Relaxed structures from a DFT study of F on O's site next to Y on Al's site in Al2O3 (R-3c)

They can include metastable forms and reference structures, such as a clean host or a free molecule. Learned potentials proposed many of the starting structures, and made any amorphous part.

A periodic cell (Al75FO113Y, charge +1), relaxed in HSE06:
190
Lattice="4.7529 10.9763 -4.3267 7.1293 -9.6043 -4.3267 -11.8822 -1.372 -4.3267" pbc="T T T"
O -0.724 -1.474 -11.901
O 1.646 0.123 -11.899
O -0.921 1.372 -11.893
Al -0.001 0.001 -11.057
Al 0.002 -2.737 -10.572
Al -2.379 1.369 -10.575
Al 2.376 1.371 -10.576
O 5.486 1.256 -9.754
O -1.632 -5.336 -9.706
O -3.828 -4.112 -9.722
O 0.92 -4.112 -9.727
O 3.087 -2.85 -9.737
O -1.648 -2.845 -9.732
O -4.009 -1.272 -9.742
O 0.725 -1.251 -9.736
O 5.491 -1.255 -9.742
O -1.454 0.005 -9.734
O 3.299 -0.004 -9.748
O -4.029 1.255 -9.739
O 0.732 1.274 -9.72
O -1.653 2.849 -9.748
O 3.101 2.859 -9.721
O -3.829 4.103 -9.736
O 0.925 4.119 -9.722
O -1.652 5.375 -9.741
Al -4.748 -5.492 -8.894
Al 0.015 -5.479 -8.874
Al -2.372 -1.371 -8.896
Al 2.374 -1.37 -8.904
Al 7.14 -1.374 -8.897
Al -4.759 2.734 -8.89
Al 4.753 2.719 -8.91
Al -0.018 2.755 -8.906
Al -2.37 6.859 -8.892
Al -4.749 -8.239 -8.378
Al -2.376 -4.104 -8.4
Al 2.372 -4.116 -8.41
Al -4.751 -0.007 -8.417
Al -0.005 -0.004 -8.421
Al 4.768 -0.028 -8.435
Al 9.517 0.005 -8.42
Al -2.4 4.115 -8.424
Al 2.376 4.12 -8.418
Al -4.748 8.24 -8.407
O -0.926 -9.592 -7.577
O -3.103 -8.34 -7.565
O -5.471 -6.752 -7.57
O -0.732 -6.748 -7.566
O -3.294 -5.493 -7.572
O 1.451 -5.489 -7.561
O -5.474 -4.235 -7.566
O -0.731 -4.228 -7.557
O 4.015 -4.233 -7.561
O -3.105 -2.632 -7.565
O 1.64 -2.638 -7.572
O 6.393 -2.625 -7.562
O -5.669 -1.379 -7.574
O -0.924 -1.368 -7.576
O 3.832 -1.39 -7.589
O 8.59 -1.374 -7.582
O -3.11 -0.117 -7.577
O 1.646 -0.125 -7.582
O 6.412 -0.121 -7.58
O -5.491 1.477 -7.577
O -0.738 1.476 -7.57
O 4.05 1.458 -7.623
O 8.785 1.48 -7.576
O -3.311 2.737 -7.577
O 6.214 2.734 -7.573
O -5.466 4.007 -7.555
O -0.758 3.993 -7.609
O 8.774 3.998 -7.572
O -7.849 5.62 -7.552
O -3.111 5.606 -7.578
O -5.669 6.875 -7.56
O -0.925 6.866 -7.572
O -3.102 8.129 -7.571
O 1.473 2.762 -7.505
O 3.988 4.011 -7.484
O 1.657 5.567 -7.49
Al 2.411 1.316 -6.784
Al -7.123 -6.872 -6.732
Al -2.375 -6.858 -6.728
Al 2.368 -6.867 -6.729
Al -4.751 -2.747 -6.729
Al -0.013 -2.742 -6.734
Al 4.749 -2.747 -6.726
Al 9.5 -2.722 -6.723
Al 7.155 1.345 -6.734
Al -7.131 1.366 -6.726
Al -2.413 1.361 -6.735
Al -4.749 5.499 -6.722
Al -0.069 5.483 -6.729
Al 4.791 5.556 -6.737
Al -2.374 9.615 -6.742
Al 2.376 -9.605 -6.256
Al -2.383 -1.371 -6.255
Al 2.37 -1.434 -6.265
Al -0.081 2.693 -6.28
Al 4.832 2.692 -6.281
Al 2.375 6.964 -6.286
Al -4.754 -5.486 -6.246
Al 0 -5.484 -6.239
Al 4.719 -5.477 -6.244
Al -7.13 -1.382 -6.247
Al 7.135 -1.38 -6.249
Al -4.764 2.745 -6.243
Al -9.46 2.838 -6.196
Al -2.404 6.885 -6.249
Al 7.173 6.871 -6.244
O 3.095 -8.123 -5.406
O 0.903 -6.863 -5.389
O 5.649 -6.849 -5.384
O -1.651 -5.603 -5.392
O 3.089 -5.608 -5.402
O 7.87 -5.622 -5.43
O -8.758 -3.99 -5.409
O -4.015 -4.015 -5.392
O 0.731 -4 -5.411
O 5.486 -4.016 -5.403
O 3.306 -2.776 -5.412
O -6.2 -2.747 -5.408
O -1.457 -2.731 -5.421
O -8.779 -1.478 -5.407
O -4.028 -1.486 -5.41
O 0.722 -1.481 -5.415
O 5.495 -1.508 -5.408
O 3.125 -0.022 -5.415
O -6.418 0.113 -5.411
O -1.657 0.114 -5.412
O 5.712 1.33 -5.419
O -8.616 1.383 -5.433
O -3.856 1.361 -5.414
O 0.943 1.373 -5.39
O 3.251 2.332 -5.439
O -6.405 2.631 -5.39
O -1.701 2.612 -5.415
O -4.038 4.228 -5.403
O 0.413 4.206 -5.418
O 5.447 4.225 -5.387
O -1.53 5.539 -5.387
O 3.467 5.796 -5.44
O 0.744 6.722 -5.39
O 5.579 6.79 -5.385
O 3.118 8.404 -5.421
O 0.924 9.605 -5.416
Y 2.409 4.144 -4.938
Al 4.739 -8.233 -4.558
Al -2.357 -4.101 -4.581
Al 2.373 -4.122 -4.562
Al -9.508 0.004 -4.569
Al -4.767 -0.005 -4.572
Al -0.02 -0.001 -4.57
Al 4.794 -0.042 -4.572
Al -2.397 4.117 -4.572
Al 4.769 8.246 -4.569
Al 2.444 1.169 -4.168
Al 2.375 -6.863 -4.088
Al 4.759 -2.762 -4.082
Al -4.755 -2.742 -4.092
Al 0.015 -2.725 -4.102
Al -7.129 1.38 -4.084
Al -2.397 1.376 -4.094
Al -0.063 5.498 -4.051
Al 4.807 5.54 -4.052
O -0.913 -4.082 -3.292
O 1.661 -2.854 -3.252
O -5.481 -1.259 -3.255
O -0.727 -1.244 -3.253
O -3.304 0.008 -3.25
O 1.658 -5.378 -3.244
O 3.839 -4.127 -3.241
O -3.103 -2.84 -3.249
O 4.037 -1.276 -3.238
O 1.457 -0.022 -3.243
O 4.019 1.235 -3.242
O -5.487 1.26 -3.243
O -0.732 1.273 -3.247
F 1.599 2.701 -3.226
O -3.117 2.853 -3.241
O -0.941 4.1 -3.221
O 3.849 4.139 -3.184
O 1.593 5.366 -3.174
Al 2.387 -1.388 -2.391
Al -2.374 -1.334 -2.407
Al -0.11 2.728 -2.321
Al 0.002 -0.009 -1.92
O 0.93 -1.363 -1.081
O -1.65 -0.085 -1.089
O 0.714 1.488 -1.086

A periodic cell (Al75FO113Y, charge -1), relaxed in HSE06:
190
Lattice="4.7529 10.9763 -4.3267 7.1293 -9.6043 -4.3267 -11.8822 -1.372 -4.3267" pbc="T T T"
O -0.727 -1.486 -11.901
O 1.629 0.088 -11.909
O -0.928 1.359 -11.899
Al -0.01 0 -11.061
Al 0.001 -2.729 -10.575
Al -2.38 1.369 -10.576
Al 2.362 1.367 -10.584
O 3.12 -2.806 -9.76
O 0.719 -1.231 -9.753
O -1.622 -5.368 -9.717
O -3.817 -4.113 -9.728
O 0.948 -4.069 -9.738
O -1.644 -2.842 -9.735
O -4.02 -1.256 -9.728
O 5.484 -1.265 -9.729
O -1.463 0.004 -9.729
O 3.297 0.011 -9.747
O -4.024 1.257 -9.725
O 0.715 1.264 -9.74
O 5.462 1.253 -9.728
O 3.068 2.84 -9.71
O -1.658 2.853 -9.725
O -3.837 4.114 -9.724
O 0.888 4.113 -9.737
O -1.659 5.373 -9.725
Al -4.736 -5.489 -8.883
Al -2.375 -1.368 -8.886
Al 7.138 -1.37 -8.889
Al 2.362 -1.301 -8.904
Al -4.751 2.738 -8.893
Al -0.012 2.742 -8.894
Al 4.732 2.757 -8.885
Al -2.386 6.856 -8.899
Al 0.045 -5.507 -8.819
Al 2.45 -3.947 -8.469
Al -4.772 -8.243 -8.416
Al -2.386 -4.112 -8.408
Al -4.752 -0.005 -8.416
Al -0.007 0.012 -8.416
Al 4.765 0.012 -8.416
Al 9.511 -0.002 -8.411
Al -2.378 4.116 -8.412
Al 2.367 4.123 -8.408
Al -4.755 8.224 -8.424
O 4.22 -4.16 -7.662
O -0.973 -9.652 -7.586
O -3.157 -8.385 -7.562
O -0.908 -6.859 -7.584
O -5.495 -6.752 -7.57
O -3.329 -5.482 -7.563
O -5.487 -4.223 -7.567
O -3.122 -2.616 -7.575
O 6.449 -2.606 -7.57
O 1.614 -2.483 -7.633
O -5.677 -1.381 -7.588
O 8.606 -1.369 -7.562
O -0.935 -1.348 -7.565
O 3.843 -1.348 -7.576
O -3.114 -0.094 -7.554
O 1.652 -0.05 -7.588
O 6.414 -0.102 -7.574
O -5.473 1.477 -7.579
O -0.728 1.487 -7.58
O 4.03 1.489 -7.569
O 8.787 1.462 -7.552
O 6.201 2.75 -7.559
O -3.304 2.753 -7.552
O 1.449 2.755 -7.568
O -5.479 4.002 -7.552
O -0.725 4.006 -7.579
O -7.843 5.602 -7.567
O -3.114 5.586 -7.551
O 1.641 5.604 -7.568
O -0.925 6.842 -7.58
O -5.673 6.865 -7.583
O -3.104 8.11 -7.58
O -0.805 -4.162 -7.527
O 4 4.005 -7.544
O 8.782 3.972 -7.535
Y 2.277 -6.711 -7.049
F 2.148 -4.586 -6.904
Al -7.144 -6.868 -6.735
Al -2.462 -6.895 -6.723
Al -4.762 -2.742 -6.734
Al -0.009 -2.719 -6.717
Al 4.795 -2.717 -6.74
Al 9.531 -2.741 -6.715
Al -7.125 1.341 -6.744
Al -2.367 1.388 -6.729
Al 2.386 1.392 -6.733
Al 7.132 1.381 -6.734
Al -4.772 5.499 -6.739
Al 0.007 5.482 -6.73
Al 4.758 5.486 -6.734
Al -2.379 9.597 -6.74
Al -0.123 -5.483 -6.283
Al -7.145 -1.399 -6.272
Al 2.381 -1.356 -6.268
Al 0.022 2.75 -6.26
Al 4.761 2.748 -6.25
Al -2.355 6.863 -6.26
Al 7.13 6.855 -6.269
Al 2.363 -9.625 -6.234
Al -4.777 -5.48 -6.249
Al 4.839 -5.47 -6.225
Al -2.391 -1.363 -6.248
Al 7.154 -1.364 -6.249
Al -4.767 2.742 -6.248
Al -9.482 2.752 -6.233
Al 2.386 6.858 -6.245
O -6.429 0.062 -5.457
O 3.09 -8.193 -5.35
O 5.712 -6.875 -5.398
O -1.712 -5.601 -5.397
O 7.884 -5.605 -5.388
O -8.785 -4.013 -5.405
O -4.036 -4.003 -5.405
O 5.518 -3.981 -5.398
O -6.218 -2.76 -5.421
O -1.488 -2.71 -5.385
O 3.307 -2.736 -5.422
O -8.791 -1.504 -5.422
O -4.039 -1.486 -5.412
O 0.73 -1.469 -5.417
O 5.495 -1.476 -5.418
O -1.647 0.12 -5.407
O 3.109 0.114 -5.419
O -8.611 1.328 -5.432
O -3.849 1.395 -5.356
O 0.931 1.376 -5.411
O 5.677 1.372 -5.411
O -6.418 2.572 -5.428
O -1.616 2.636 -5.448
O 3.113 2.63 -5.408
O 0.756 4.232 -5.415
O 5.485 4.228 -5.398
O -1.411 5.493 -5.44
O 3.305 5.488 -5.397
O 5.485 6.745 -5.404
O 0.746 6.755 -5.403
O 3.108 8.343 -5.406
O 0.926 9.59 -5.406
O 0.836 -6.808 -5.334
O 0.634 -3.98 -5.343
O -4.039 4.212 -5.309
O 3.272 -5.62 -5.238
Al 4.739 -8.242 -4.564
Al -2.387 -4.103 -4.56
Al 2.37 -4.133 -4.608
Al -9.537 -0.032 -4.572
Al -4.801 -0.04 -4.572
Al 0.018 -0.003 -4.571
Al 4.756 -0.002 -4.58
Al -2.281 4.135 -4.562
Al 2.393 4.11 -4.558
Al 4.754 8.228 -4.569
Al 2.391 -6.87 -4.114
Al -4.756 -2.771 -4.088
Al -0.012 -2.751 -4.075
Al 4.75 -2.752 -4.089
Al -7.228 1.331 -4.112
Al -2.325 1.353 -4.098
Al 2.381 1.366 -4.094
Al 0.054 5.512 -4.08
Al 4.755 5.486 -4.083
O 4.022 -1.266 -3.256
O 1.466 -0.011 -3.256
O -5.634 1.026 -3.293
O -0.689 1.244 -3.255
O 4.024 1.246 -3.269
O -2.817 2.892 -3.279
O 1.654 -5.377 -3.237
O -0.937 -4.117 -3.224
O 3.839 -4.093 -3.213
O -3.109 -2.857 -3.241
O 1.646 -2.855 -3.248
O -5.478 -1.344 -3.232
O -0.732 -1.261 -3.244
O -3.308 0.012 -3.241
O 1.673 2.851 -3.248
O 3.846 4.107 -3.243
O -0.794 4.151 -3.229
O 1.69 5.385 -3.236
Al -2.386 -1.37 -2.403
Al 2.371 -1.385 -2.413
Al 0.037 2.737 -2.407
Al -0.003 -0.011 -1.931
O 0.915 -1.381 -1.092
O -1.648 -0.116 -1.084
O 0.728 1.465 -1.094

A periodic cell (Al75FO113Y, charge +1), relaxed in DD-r2SCAN (32.2% exact exchange):
190
Lattice="4.7188 10.8976 -4.2966 7.0782 -9.5354 -4.2966 -11.797 -1.3622 -4.2966" pbc="T T T"
O -0.719 -1.461 -11.817
O 1.633 0.123 -11.815
O -0.913 1.364 -11.81
Al -0.001 0.002 -10.978
Al 0.001 -2.716 -10.498
Al -2.362 1.36 -10.501
Al 2.359 1.363 -10.502
O -3.801 -4.082 -9.654
O 0.912 -4.081 -9.658
O -1.636 -2.823 -9.663
O 3.064 -2.828 -9.668
O -3.979 -1.263 -9.673
O 0.72 -1.241 -9.667
O 5.451 -1.245 -9.674
O -1.445 0.007 -9.665
O 3.274 -0.003 -9.679
O -4 1.248 -9.671
O 5.447 1.248 -9.685
O 0.728 1.267 -9.65
O -1.641 2.829 -9.679
O 3.078 2.839 -9.651
O -3.803 4.074 -9.668
O 0.917 4.09 -9.652
O -1.64 5.338 -9.672
O -1.621 -5.3 -9.64
Al -4.713 -5.452 -8.831
Al 0.013 -5.439 -8.811
Al -2.355 -1.36 -8.832
Al 2.356 -1.359 -8.84
Al 7.088 -1.364 -8.833
Al -4.725 2.715 -8.827
Al -0.019 2.736 -8.841
Al 4.719 2.699 -8.846
Al -2.353 6.811 -8.829
Al 2.354 -4.086 -8.352
Al -4.717 -0.006 -8.359
Al -0.005 -0.003 -8.362
Al 4.734 -0.027 -8.376
Al 9.448 0.007 -8.361
Al -2.384 4.087 -8.366
Al 2.358 4.092 -8.36
Al -4.715 -8.178 -8.322
Al -2.359 -4.075 -8.343
Al -4.714 8.182 -8.348
O 4.02 1.447 -7.569
O -0.754 3.966 -7.556
O -0.919 -9.522 -7.523
O -3.081 -8.278 -7.512
O -5.431 -6.704 -7.517
O -0.728 -6.699 -7.512
O -3.27 -5.453 -7.518
O 1.44 -5.449 -7.507
O -5.434 -4.203 -7.512
O -0.727 -4.196 -7.504
O 3.984 -4.201 -7.507
O -3.083 -2.613 -7.512
O 1.627 -2.619 -7.518
O 6.346 -2.605 -7.508
O -5.627 -1.369 -7.519
O -0.917 -1.357 -7.522
O 3.805 -1.379 -7.534
O 8.529 -1.363 -7.528
O -3.089 -0.115 -7.523
O 1.633 -0.123 -7.528
O 6.366 -0.119 -7.526
O -5.452 1.466 -7.523
O -0.733 1.466 -7.516
O 8.722 1.47 -7.522
O -3.287 2.718 -7.524
O 6.17 2.715 -7.519
O -5.428 3.979 -7.502
O 8.71 3.971 -7.518
O -7.792 5.581 -7.498
O -3.09 5.566 -7.525
O -5.628 6.827 -7.506
O -0.918 6.817 -7.519
O -3.08 8.073 -7.518
O 1.465 2.746 -7.445
O 3.955 3.984 -7.424
O 1.646 5.524 -7.43
Al -7.072 -6.822 -6.684
Al -2.358 -6.808 -6.679
Al 2.35 -6.817 -6.68
Al -4.717 -2.727 -6.68
Al -0.013 -2.722 -6.686
Al 4.715 -2.727 -6.678
Al 9.432 -2.703 -6.676
Al 2.395 1.305 -6.732
Al 7.104 1.336 -6.686
Al -7.081 1.356 -6.679
Al -2.397 1.352 -6.686
Al -0.072 5.445 -6.679
Al -4.716 5.46 -6.674
Al 4.758 5.52 -6.686
Al -2.357 9.548 -6.694
Al 2.359 -9.535 -6.213
Al -4.72 -5.446 -6.202
Al 0 -5.443 -6.196
Al 4.685 -5.437 -6.2
Al -7.078 -1.371 -6.202
Al -2.366 -1.36 -6.211
Al 2.353 -1.424 -6.22
Al 7.083 -1.369 -6.206
Al -4.73 2.726 -6.199
Al -0.084 2.674 -6.235
Al 4.8 2.672 -6.236
Al -9.393 2.816 -6.161
Al -2.389 6.837 -6.205
Al 7.123 6.823 -6.2
Al 2.359 6.918 -6.24
O 3.072 -8.064 -5.367
O -1.639 -5.561 -5.352
O 3.066 -5.566 -5.364
O 7.814 -5.58 -5.393
O -8.695 -3.961 -5.37
O -3.986 -3.987 -5.352
O 0.726 -3.97 -5.372
O 5.447 -3.988 -5.365
O 3.281 -2.755 -5.373
O -6.156 -2.727 -5.369
O -1.447 -2.711 -5.382
O -8.715 -1.466 -5.368
O -3.998 -1.474 -5.371
O 0.716 -1.468 -5.376
O 5.455 -1.496 -5.369
O 3.101 -0.023 -5.374
O -6.371 0.112 -5.372
O -1.645 0.113 -5.374
O 5.672 1.32 -5.38
O -8.555 1.373 -5.395
O -3.83 1.352 -5.376
O 3.235 2.309 -5.397
O -6.36 2.614 -5.353
O -1.692 2.594 -5.377
O -4.01 4.198 -5.364
O 0.398 4.175 -5.377
O 3.445 5.764 -5.398
O 0.739 6.674 -5.352
O 3.097 8.346 -5.382
O 0.917 9.537 -5.378
O 0.894 -6.813 -5.349
O 5.609 -6.8 -5.347
O 0.936 1.367 -5.35
O 5.408 4.195 -5.348
O -1.524 5.503 -5.348
O 5.542 6.745 -5.347
Y 2.389 4.114 -4.926
Al 4.706 -8.172 -4.524
Al -2.339 -4.07 -4.546
Al 2.356 -4.091 -4.529
Al -9.44 0.005 -4.535
Al -4.733 -0.004 -4.538
Al -0.019 0 -4.536
Al 4.759 -0.041 -4.538
Al -2.381 4.089 -4.538
Al 4.736 8.188 -4.535
Al 2.358 -6.812 -4.059
Al -4.721 -2.721 -4.063
Al 0.015 -2.703 -4.073
Al 4.725 -2.742 -4.053
Al 2.427 1.165 -4.135
Al -7.078 1.371 -4.056
Al -2.38 1.368 -4.066
Al -0.064 5.459 -4.022
Al 4.77 5.501 -4.023
O -0.905 -4.051 -3.268
O 1.646 -5.339 -3.221
O 3.813 -4.097 -3.218
O -3.081 -2.819 -3.225
O 1.649 -2.831 -3.229
O 4.008 -1.267 -3.214
O -5.442 -1.249 -3.231
O -0.722 -1.234 -3.229
O -3.28 0.009 -3.227
O 1.447 -0.02 -3.218
O 3.991 1.226 -3.217
O -5.449 1.252 -3.219
O -0.726 1.266 -3.225
F 1.588 2.685 -3.205
O -3.096 2.833 -3.217
O -0.936 4.071 -3.197
O 3.821 4.108 -3.166
O 1.581 5.328 -3.155
Al 2.37 -1.377 -2.373
Al -2.356 -1.323 -2.389
Al -0.106 2.71 -2.306
Al 0.003 -0.007 -1.906
O 0.923 -1.352 -1.072
O -1.637 -0.081 -1.081
O 0.711 1.478 -1.079

A periodic cell (Al75FO113Y, charge -1), relaxed in DD-r2SCAN (32.2% exact exchange):
190
Lattice="4.7188 10.8976 -4.2966 7.0782 -9.5354 -4.2966 -11.797 -1.3622 -4.2966" pbc="T T T"
O -0.723 -1.473 -11.818
O 1.616 0.089 -11.825
O -0.92 1.352 -11.815
Al -0.01 0.002 -10.983
Al -0.001 -2.707 -10.502
Al -2.364 1.361 -10.502
Al 2.344 1.359 -10.51
O -3.792 -4.081 -9.66
O 0.935 -4.039 -9.67
O -1.634 -2.819 -9.666
O 3.094 -2.788 -9.688
O 5.443 -1.256 -9.66
O -3.992 -1.245 -9.66
O 0.713 -1.222 -9.685
O -1.454 0.006 -9.66
O 3.271 0.011 -9.679
O 5.422 1.246 -9.659
O -3.996 1.251 -9.656
O 0.71 1.258 -9.672
O -1.646 2.833 -9.656
O -3.811 4.086 -9.656
O 0.881 4.086 -9.668
O -1.647 5.337 -9.656
O -1.612 -5.328 -9.65
O 3.047 2.822 -9.644
Al 0.039 -5.461 -8.757
Al -4.702 -5.447 -8.819
Al -2.359 -1.355 -8.823
Al 7.085 -1.357 -8.826
Al 2.344 -1.293 -8.841
Al -4.718 2.722 -8.83
Al -0.012 2.724 -8.831
Al 4.7 2.741 -8.824
Al -2.37 6.809 -8.834
Al -4.737 -8.182 -8.357
Al -2.372 -4.079 -8.35
Al 2.422 -3.922 -8.401
Al -4.719 -0.002 -8.358
Al -0.007 0.013 -8.358
Al 4.729 0.014 -8.358
Al 9.442 0 -8.353
Al -2.361 4.088 -8.353
Al 2.35 4.095 -8.35
Al -4.722 8.166 -8.366
O 4.192 -4.13 -7.609
O 1.597 -2.465 -7.58
O -0.966 -9.581 -7.533
O -3.132 -8.321 -7.509
O -0.896 -6.803 -7.532
O -5.456 -6.702 -7.516
O -3.304 -5.44 -7.51
O -5.449 -4.19 -7.513
O -0.802 -4.131 -7.476
O -3.101 -2.596 -7.522
O 6.402 -2.585 -7.517
O -5.636 -1.369 -7.534
O 8.544 -1.356 -7.509
O -0.929 -1.336 -7.512
O 3.814 -1.338 -7.523
O -3.093 -0.09 -7.5
O 6.366 -0.098 -7.521
O 1.639 -0.048 -7.534
O -5.435 1.469 -7.523
O -0.724 1.477 -7.526
O 3.999 1.48 -7.517
O 8.723 1.453 -7.498
O -3.281 2.735 -7.497
O 1.44 2.737 -7.516
O 6.157 2.733 -7.508
O 8.719 3.945 -7.481
O -5.44 3.977 -7.497
O -0.72 3.979 -7.525
O 3.971 3.979 -7.493
O -3.093 5.545 -7.495
O -7.788 5.563 -7.515
O 1.628 5.565 -7.515
O -5.633 6.817 -7.529
O -0.919 6.794 -7.526
O -3.084 8.053 -7.526
Y 2.262 -6.654 -7.016
F 2.149 -4.535 -6.833
Al -7.094 -6.817 -6.687
Al -2.442 -6.842 -6.675
Al -4.728 -2.72 -6.685
Al -0.012 -2.697 -6.669
Al 4.76 -2.697 -6.692
Al 9.462 -2.718 -6.668
Al -7.075 1.334 -6.694
Al -2.35 1.381 -6.68
Al 2.368 1.383 -6.685
Al 7.08 1.373 -6.686
Al 0.006 5.445 -6.682
Al 4.724 5.449 -6.686
Al -4.74 5.462 -6.687
Al -2.363 9.529 -6.691
Al 2.344 -9.553 -6.19
Al -4.743 -5.439 -6.205
Al -0.122 -5.438 -6.239
Al 4.808 -5.43 -6.181
Al -7.095 -1.387 -6.228
Al 7.101 -1.352 -6.206
Al -2.376 -1.35 -6.204
Al 2.362 -1.345 -6.225
Al -9.414 2.734 -6.19
Al -4.734 2.724 -6.204
Al 0.022 2.732 -6.217
Al 4.726 2.731 -6.208
Al -2.34 6.814 -6.215
Al 2.368 6.811 -6.202
Al 7.078 6.808 -6.228
O 5.674 -6.824 -5.359
O -1.7 -5.558 -5.36
O -8.722 -3.983 -5.366
O -4.008 -3.973 -5.366
O 5.48 -3.95 -5.36
O -6.176 -2.738 -5.382
O 3.283 -2.714 -5.383
O -8.728 -1.491 -5.383
O -4.011 -1.473 -5.374
O 0.724 -1.456 -5.378
O 5.455 -1.462 -5.379
O -6.383 0.064 -5.418
O -1.636 0.121 -5.368
O 3.086 0.114 -5.381
O -8.55 1.321 -5.393
O 0.923 1.368 -5.373
O 5.635 1.365 -5.373
O -6.371 2.558 -5.383
O -1.604 2.62 -5.41
O 3.091 2.615 -5.37
O 0.751 4.203 -5.377
O 5.445 4.199 -5.36
O -1.402 5.455 -5.401
O 3.281 5.451 -5.36
O 0.74 6.71 -5.365
O 5.446 6.699 -5.367
O 3.085 8.284 -5.368
O 0.917 9.524 -5.368
O 3.069 -8.133 -5.313
O 0.828 -6.754 -5.301
O 7.829 -5.562 -5.349
O 0.625 -3.95 -5.305
O -1.48 -2.688 -5.348
O -3.824 1.388 -5.314
O -4.014 4.178 -5.261
O 3.256 -5.581 -5.198
Al 2.352 -4.104 -4.582
Al 4.706 -8.18 -4.532
Al -2.371 -4.072 -4.527
Al -9.469 -0.031 -4.539
Al -4.767 -0.039 -4.537
Al 0.018 -0.001 -4.537
Al 4.721 0 -4.547
Al -2.263 4.107 -4.527
Al 2.376 4.082 -4.526
Al 4.719 8.171 -4.536
Al 2.376 -6.819 -4.089
Al -4.723 -2.75 -4.06
Al 4.715 -2.731 -4.061
Al -7.178 1.322 -4.084
Al -2.307 1.345 -4.069
Al 2.364 1.358 -4.066
Al 4.721 5.449 -4.055
Al 0.054 5.476 -4.052
Al -0.012 -2.729 -4.047
O -5.598 1.017 -3.268
O -2.786 2.872 -3.253
O 1.641 -5.337 -3.216
O -0.931 -4.085 -3.201
O 3.812 -4.061 -3.19
O -3.088 -2.834 -3.218
O 1.634 -2.832 -3.226
O -5.44 -1.335 -3.208
O -0.728 -1.25 -3.221
O 3.992 -1.256 -3.233
O -3.284 0.014 -3.218
O 1.457 -0.01 -3.233
O -0.682 1.237 -3.232
O 3.994 1.24 -3.245
O 1.662 2.832 -3.225
O -0.783 4.124 -3.205
O 3.82 4.08 -3.218
O 1.678 5.349 -3.214
Al -2.37 -1.358 -2.384
Al 2.354 -1.374 -2.395
Al 0.038 2.718 -2.389
Al -0.003 -0.009 -1.917
O 0.907 -1.37 -1.083
O -1.636 -0.113 -1.076
O 0.724 1.455 -1.086
